Relaxed structures from a DFT study of SiHCl2 adsorbed on Si-terminated IrSi(011) (axes b < a < c) precovered with 10.2 F per nm²

They can include metastable forms and reference structures, such as a clean host or a free molecule. Learned potentials proposed many of the starting structures, and made any amorphous part.

A slab (Cl2F16HIr48Si49), relaxed in rev-vdW-DF2 with the first 48 atoms held:
116
Lattice="13.176 0 0 -5.5698 11.9409 0 0 0 22.5" pbc="T T F"
Si 6.923 2.416 6
Si -0.296 2.818 6
Si 2.237 5.401 6
Si 8.194 5.803 6
Si -2.449 8.386 6
Si 3.507 8.788 6
Si 6.04 11.371 6
Si -1.179 11.774 6
Ir 0.398 0.6 6.788
Ir 4.62 2.107 6.788
Ir 8.888 3.585 6.788
Ir -0.066 5.092 6.788
Ir 4.201 6.571 6.788
Ir 8.423 8.078 6.788
Ir -0.485 9.556 6.788
Ir 3.737 11.063 6.788
Ir 6.696 0.194 7.05
Ir 10.963 1.672 7.05
Ir 2.009 3.179 7.05
Ir 6.277 4.657 7.05
Ir -2.677 6.164 7.05
Ir 1.59 7.643 7.05
Ir 5.812 9.15 7.05
Ir -3.096 10.628 7.05
Si 2.703 0.961 7.837
Si 8.66 1.364 7.837
Si 11.193 3.947 7.837
Si 3.973 4.349 7.837
Si 6.506 6.932 7.837
Si -0.713 7.334 7.837
Si 1.82 9.917 7.837
Si 7.777 10.319 7.837
Si 12.434 0.724 8.916
Si 5.215 1.126 8.916
Si 7.747 3.709 8.916
Si 0.528 4.111 8.916
Si 3.061 6.694 8.916
Si 9.018 7.096 8.916
Si -1.625 9.68 8.916
Si 4.331 10.082 8.916
Ir 10.131 0.415 9.704
Ir 1.222 1.894 9.704
Ir 5.444 3.401 9.704
Ir 9.712 4.879 9.704
Ir 0.758 6.386 9.704
Ir 5.025 7.864 9.704
Ir -3.929 9.371 9.704
Ir 0.339 10.849 9.704
Ir 7.464 1.454 9.832
Ir 2.464 8.914 9.837
Ir 2.793 4.442 9.931
Ir -1.873 7.481 9.914
Ir -2.24 11.895 9.858
Ir -1.36 2.993 9.996
Ir 7.11 5.934 9.976
Ir 6.616 10.46 10.003
Si 3.555 2.231 10.639
Si 9.45 2.612 10.567
Si 4.807 5.623 10.649
Si 0.182 8.643 10.553
Si -1.182 5.3 10.677
Si 7.299 8.269 10.683
Si 2.519 11.235 10.709
Si -4.463 11.586 10.659
Si -0.026 1.847 11.769
Si 8.446 4.887 11.826
Si 1.297 5.286 11.834
Si -3.368 8.32 11.845
Si 5.109 11.133 11.87
Ir 10.821 1.607 12.292
Ir 1.572 7.586 12.257
Ir 5.478 8.619 12.303
Ir 6.067 4.265 12.415
Ir -2.653 6.026 12.405
Ir 7.872 7.025 12.529
Ir -1.048 8.94 12.527
Ir 7.325 11.624 12.487
Ir 8.418 2.76 12.622
Ir 1.974 2.955 12.626
Ir -0.615 4.025 12.65
Ir 3.595 5.649 12.616
Ir 3.191 10.011 12.623
Ir 4.285 1.341 12.679
Ir -3.283 10.615 12.664
Ir 1.04 11.825 12.684
Si 5.754 6.409 13.507
Si 6.356 2.097 13.611
Si 10.277 3.879 13.554
Si 3.577 7.824 13.572
Si 0.989 9.447 13.621
Si -1.124 11.053 13.633
Si 4.131 3.539 13.663
Si 2.064 0.85 13.84
H -0.488 4.779 14.095
Si -1.65 7.282 14.115
Si 2.839 11.627 14.227
F 0.435 0.615 14.397
F 9.621 0.783 14.427
F 8.332 8.148 14.532
Si -4.552 9.781 14.479
Si 0.948 3.74 14.599
F 7.038 10.185 14.59
F -0.461 6.652 14.983
F 5.927 6.432 15.103
F 6.56 2.117 15.208
F 10.237 3.904 15.159
F 3.542 7.906 15.177
F 1.003 9.243 15.205
F -1.071 11.036 15.233
F 2.617 1 15.344
F 4.211 3.542 15.261
F -2.472 7.982 15.298
Cl 1.906 5.28 15.555
F 2.51 11.364 15.757
F -4.008 10.139 15.923
Cl -0.013 2.801 16.132

A slab (Cl2F16HIr48Si49), relaxed in rev-vdW-DF2 with the first 48 atoms held:
116
Lattice="13.176 0 0 -5.5698 11.9409 0 0 0 22.5" pbc="T T F"
Si 6.923 2.416 6
Si -0.296 2.818 6
Si 2.237 5.401 6
Si 8.194 5.803 6
Si -2.449 8.386 6
Si 3.507 8.788 6
Si 6.04 11.371 6
Si -1.179 11.774 6
Ir 0.398 0.6 6.788
Ir 4.62 2.107 6.788
Ir 8.888 3.585 6.788
Ir -0.066 5.092 6.788
Ir 4.201 6.571 6.788
Ir 8.423 8.078 6.788
Ir -0.485 9.556 6.788
Ir 3.737 11.063 6.788
Ir 6.696 0.194 7.05
Ir 10.963 1.672 7.05
Ir 2.009 3.179 7.05
Ir 6.277 4.657 7.05
Ir -2.677 6.164 7.05
Ir 1.59 7.643 7.05
Ir 5.812 9.15 7.05
Ir -3.096 10.628 7.05
Si 2.703 0.961 7.837
Si 8.66 1.364 7.837
Si 11.193 3.947 7.837
Si 3.973 4.349 7.837
Si 6.506 6.932 7.837
Si -0.713 7.334 7.837
Si 1.82 9.917 7.837
Si 7.777 10.319 7.837
Si 12.434 0.724 8.916
Si 5.215 1.126 8.916
Si 7.747 3.709 8.916
Si 0.528 4.111 8.916
Si 3.061 6.694 8.916
Si 9.018 7.096 8.916
Si -1.625 9.68 8.916
Si 4.331 10.082 8.916
Ir 10.131 0.415 9.704
Ir 1.222 1.894 9.704
Ir 5.444 3.401 9.704
Ir 9.712 4.879 9.704
Ir 0.758 6.386 9.704
Ir 5.025 7.864 9.704
Ir -3.929 9.371 9.704
Ir 0.339 10.849 9.704
Ir 7.506 1.491 9.871
Ir 7.08 5.895 9.923
Ir -1.858 7.479 9.938
Ir 2.446 8.924 9.932
Ir 6.61 10.412 9.879
Ir -2.275 11.894 9.897
Ir -1.38 2.984 10.021
Ir 2.818 4.477 9.975
Si 3.577 2.257 10.646
Si -1.206 5.279 10.634
Si 9.436 2.645 10.725
Si 4.853 5.606 10.749
Si 7.331 8.202 10.665
Si 0.176 8.647 10.677
Si 2.646 11.244 10.729
Si -4.58 11.572 10.69
Si -0.095 1.856 11.816
Si 1.275 5.252 11.843
Si -3.404 8.227 11.764
Si 5.259 11.291 11.818
Si 8.306 5.095 11.867
Si -0.821 10.933 11.858
Si 3.703 8.024 11.996
Ir 5.783 9.034 12.315
Ir -2.677 5.957 12.438
Ir 1.345 7.492 12.399
Ir -3.161 10.584 12.399
Ir 10.771 1.595 12.47
Ir -1.216 8.652 12.522
Ir 6.686 0.01 12.6
Ir 4.181 1.281 12.639
Ir 1.936 2.951 12.592
Ir 3.475 5.655 12.594
Ir -0.645 4.087 12.701
Ir 6.036 4.485 12.675
Ir 7.538 11.703 12.73
Ir 7.894 7.425 12.76
Ir 3.33 10.398 12.774
Ir 8.516 3.001 12.862
Si 6.348 2.159 13.521
Si 2.052 0.669 13.627
Si 4.064 3.46 13.609
Si -0.584 6.595 13.573
Si 8.856 9.258 14.029
Si 9.813 0.247 14.174
Si 9.725 4.558 14.213
H -0.719 4.393 14.303
Si 0.827 3.394 14.604
Si 0.879 10.816 14.633
Si 5.864 5.604 14.713
F -0.437 9.837 14.681
F 6.674 7.018 14.831
F 4.352 6.21 14.938
F 7.705 10.001 14.904
F 2.05 9.729 14.973
F 6.387 2.214 15.126
F 5.318 11.482 15.148
F 2.314 0.583 15.211
F 8.802 0.889 15.248
F 3.99 3.435 15.215
F 8.711 5.366 15.174
F -0.656 6.649 15.174
F -3.386 8.62 15.169
F 10.653 3.887 15.343
Cl -0.146 2.025 15.775
Cl 1.52 4.816 15.892
F 0.71 11.629 15.982
F 6.189 4.875 16.078

A slab (Cl2F16HIr48Si49), relaxed in rev-vdW-DF2 with the first 48 atoms held:
116
Lattice="13.176 0 0 -5.5698 11.9409 0 0 0 22.5" pbc="T T F"
Si 6.923 2.416 6
Si -0.296 2.818 6
Si 2.237 5.401 6
Si 8.194 5.803 6
Si -2.449 8.386 6
Si 3.507 8.788 6
Si 6.04 11.371 6
Si -1.179 11.774 6
Ir 0.398 0.6 6.788
Ir 4.62 2.107 6.788
Ir 8.888 3.585 6.788
Ir -0.066 5.092 6.788
Ir 4.201 6.571 6.788
Ir 8.423 8.078 6.788
Ir -0.485 9.556 6.788
Ir 3.737 11.063 6.788
Ir 6.696 0.194 7.05
Ir 10.963 1.672 7.05
Ir 2.009 3.179 7.05
Ir 6.277 4.657 7.05
Ir -2.677 6.164 7.05
Ir 1.59 7.643 7.05
Ir 5.812 9.15 7.05
Ir -3.096 10.628 7.05
Si 2.703 0.961 7.837
Si 8.66 1.364 7.837
Si 11.193 3.947 7.837
Si 3.973 4.349 7.837
Si 6.506 6.932 7.837
Si -0.713 7.334 7.837
Si 1.82 9.917 7.837
Si 7.777 10.319 7.837
Si 12.434 0.724 8.916
Si 5.215 1.126 8.916
Si 7.747 3.709 8.916
Si 0.528 4.111 8.916
Si 3.061 6.694 8.916
Si 9.018 7.096 8.916
Si -1.625 9.68 8.916
Si 4.331 10.082 8.916
Ir 10.131 0.415 9.704
Ir 1.222 1.894 9.704
Ir 5.444 3.401 9.704
Ir 9.712 4.879 9.704
Ir 0.758 6.386 9.704
Ir 5.025 7.864 9.704
Ir -3.929 9.371 9.704
Ir 0.339 10.849 9.704
Ir 2.438 8.91 9.844
Ir 7.469 1.492 9.884
Ir 2.804 4.471 9.946
Ir 7.096 5.918 9.946
Ir -1.886 7.474 9.92
Ir -2.268 11.885 9.939
Ir -1.341 2.998 10.001
Ir 6.583 10.424 9.957
Si 9.547 2.621 10.526
Si 3.565 2.264 10.636
Si 4.799 5.641 10.641
Si 2.616 11.219 10.596
Si -1.181 5.322 10.7
Si 7.268 8.271 10.704
Si 0.155 8.635 10.669
Si -4.55 11.563 10.698
Si -0.028 1.855 11.798
Si 8.391 4.769 11.767
Si 1.277 5.37 11.896
Si -3.498 8.218 11.859
Si -0.915 10.795 11.978
Si 5.219 11.12 11.956
Ir 8.137 2.543 12.342
Ir 5.337 8.445 12.331
Ir 6.711 0.068 12.359
Ir 10.769 1.688 12.364
Ir 6.013 4.362 12.392
Ir 10.41 5.842 12.443
Ir 1.494 7.654 12.412
Ir 7.785 6.92 12.497
Ir -3.269 10.523 12.54
Ir 4.145 1.201 12.6
Ir 1.997 3.031 12.577
Ir -0.597 4.018 12.615
Ir 3.601 5.826 12.623
Ir -1.248 8.418 12.62
Ir 3.211 10.101 12.558
Ir 7.467 11.732 12.676
Si 6.114 2.088 13.527
Si 1.999 0.774 13.577
Si 4.074 3.616 13.593
Si 5.731 6.414 13.628
Si 3.417 7.986 13.702
Si 10.336 3.807 13.759
H -0.404 4.796 14.035
Si 2.807 11.743 14.09
Si 0.379 8.743 14.245
F 9.695 0.803 14.335
F 8.778 3.385 14.316
Si -2.063 6.907 14.384
F 8.056 8.391 14.486
Si -4.377 9.858 14.523
Si 0.893 3.574 14.577
F 0.421 10.277 14.737
F 7.46 10.712 14.953
F 6.401 2.107 15.108
F 2.232 0.711 15.17
F 4.131 3.59 15.196
F 5.854 6.456 15.221
F 10.831 3.92 15.29
F -0.981 6.193 15.321
F 3.484 8.066 15.3
F -3.104 7.348 15.503
F 2.442 11.563 15.625
F 0.659 8.046 15.653
Cl -0.045 2.275 15.841
Cl 1.655 5.043 15.768
F -3.51 9.892 15.85

A slab (F16Ir48Si48), relaxed in rev-vdW-DF2 with the first 48 atoms held:
112
Lattice="13.176 0 0 -5.5698 11.9409 0 0 0 22.5" pbc="T T F"
Si 6.923 2.416 6
Si -0.296 2.818 6
Si 2.237 5.401 6
Si 8.194 5.803 6
Si -2.449 8.386 6
Si 3.507 8.788 6
Si 6.04 11.371 6
Si -1.179 11.774 6
Ir 0.398 0.6 6.788
Ir 4.62 2.107 6.788
Ir 8.888 3.585 6.788
Ir -0.066 5.092 6.788
Ir 4.201 6.571 6.788
Ir 8.423 8.078 6.788
Ir -0.485 9.556 6.788
Ir 3.737 11.063 6.788
Ir 6.696 0.194 7.05
Ir 10.963 1.672 7.05
Ir 2.009 3.179 7.05
Ir 6.277 4.657 7.05
Ir -2.677 6.164 7.05
Ir 1.59 7.643 7.05
Ir 5.812 9.15 7.05
Ir -3.096 10.628 7.05
Si 2.703 0.961 7.837
Si 8.66 1.364 7.837
Si 11.193 3.947 7.837
Si 3.973 4.349 7.837
Si 6.506 6.932 7.837
Si -0.713 7.334 7.837
Si 1.82 9.917 7.837
Si 7.777 10.319 7.837
Si 12.434 0.724 8.916
Si 5.215 1.126 8.916
Si 7.747 3.709 8.916
Si 0.528 4.111 8.916
Si 3.061 6.694 8.916
Si 9.018 7.096 8.916
Si -1.625 9.68 8.916
Si 4.331 10.082 8.916
Ir 10.131 0.415 9.704
Ir 1.222 1.894 9.704
Ir 5.444 3.401 9.704
Ir 9.712 4.879 9.704
Ir 0.758 6.386 9.704
Ir 5.025 7.864 9.704
Ir -3.929 9.371 9.704
Ir 0.339 10.849 9.704
Ir 7.467 1.456 9.836
Ir -1.383 2.969 9.907
Ir 2.817 4.494 9.909
Ir -1.872 7.478 9.912
Ir 2.466 8.924 9.857
Ir -2.239 11.904 9.862
Ir 7.114 5.937 9.965
Ir 6.62 10.474 10.051
Si 3.555 2.244 10.641
Si 9.445 2.62 10.575
Si 4.841 5.609 10.636
Si 0.152 8.658 10.587
Si -1.167 5.276 10.705
Si 7.287 8.278 10.712
Si 2.515 11.242 10.736
Si -4.464 11.602 10.685
Si 0.001 1.921 11.788
Si 8.458 4.897 11.841
Si 1.283 5.293 11.944
Si -3.378 8.383 11.887
Si 5.122 11.169 11.894
Ir 10.834 1.634 12.27
Ir 1.539 7.604 12.286
Ir 5.283 8.28 12.324
Ir 2.079 3.029 12.401
Ir -2.637 6.064 12.404
Ir 6.036 4.209 12.463
Ir 7.87 7.03 12.546
Ir 7.347 11.696 12.536
Ir -0.591 4.028 12.584
Ir 3.622 5.759 12.592
Ir -1.057 8.911 12.584
Ir 3.242 9.961 12.641
Ir 4.355 1.405 12.696
Ir 8.435 2.773 12.651
Ir -3.239 10.703 12.691
Ir 1.114 11.857 12.733
Si 10.345 3.897 13.543
Si 5.821 6.292 13.603
Si 0.975 9.515 13.621
Si -1.099 11.112 13.643
Si 6.383 2.131 13.703
Si 4.006 3.626 13.687
Si 2.034 1.058 13.83
Si 3.415 7.815 13.767
Si -1.42 7.094 14.108
Si 2.91 11.596 14.26
F 0.43 0.864 14.424
F 9.671 0.76 14.464
Si -4.413 9.859 14.539
F 8.534 8.234 14.621
F 7.177 10.266 14.624
F -0.164 6.331 14.76
F 10.357 3.886 15.15
F 5.934 6.373 15.197
F 1.001 9.285 15.205
F -1.04 11.114 15.244
F 2.64 1.179 15.313
F 6.503 2.169 15.303
F 3.98 3.741 15.278
F -2.134 7.712 15.398
F 3.417 7.811 15.36
F 2.59 11.306 15.787
F -3.835 10.229 15.965
